Computed values

Q: What does MACE-MPA-0 (machine-learned potential) give for cubic P4Si3 (#227)?
A: The highest zone-centre vibration of the computed cell is 445.0 cm⁻¹.

Task: estimate the PET-MAD-S 1.6+D3(BJ) (machine-learned potential) result for tetragonal AtMg2P (#122).
Answer: shear modulus (Hill average) 12.32 GPa, Young's modulus (Hill average) 32.55 GPa, elastic constant C11 37.34 GPa, elastic constant C12 24.07 GPa, elastic constant C13 26.31 GPa and elastic constant C33 48.85 GPa

Q: What does r2SCAN give for monoclinic CdMg3S2Te3Zn (#8)?
A: The mean distance from Zn to its 4 nearest neighbours is 2.488 Å and the mean distance from Mg to its 4 nearest neighbours is 2.690 Å.

Task: estimate the HSE06 result for tetragonal Cr3Sb8W (#89) (under biaxial strain of -3.6% in the (110) plane, other dimensions fixed).
Answer: net moment 0.8 μB per atom

Task: estimate the WC result for cubic NiGe (nickel germanide) (#198).
Answer: lowest optical phonon at the zone centre (negative if imaginary) 99.92 cm⁻¹

Task: estimate the PET-OMat-S (machine-learned potential) result for rhombohedral Pb7S2Se2Te3 (#166).
Answer: shear modulus (Hill average) 21.16 GPa, Young's modulus (Hill average) 54.66 GPa, elastic constant C11 69.87 GPa, elastic constant C12 25.84 GPa, elastic constant C13 35.20 GPa and elastic constant C33 60.69 GPa

Q: What does PBEsol give for Zn2GeSiSb4 (I-42m)?
A: The density of states within about 0.2 eV of the Fermi level is 0.101 states/eV per atom, the shear modulus (Hill average) is 27.33 GPa, the Young's modulus (Hill average) is 70.25 GPa, the elastic constant C11 is 80.62 GPa, the elastic constant C12 is 41.15 GPa and the elastic constant C13 is 41.67 GPa.

Q: What does HSE06 give for monoclinic CoNiZr2 (#11)?
A: The density of states within about 0.2 eV of the Fermi level is 0.628 states/eV per atom.